Task: estimate the DD-RSH-CAM result for a Pt_i center in monoclinic zirconia (P2_1/c) (remark: this charge state isn't settled).
Answer: nearest-neighbour Pt–O distance, charge state +4 1.96 angstrom, nearest-neighbour Pt–O distance, charge state +2 1.98 angstrom and nearest-neighbour Pt–O distance, charge state 0 1.98 angstrom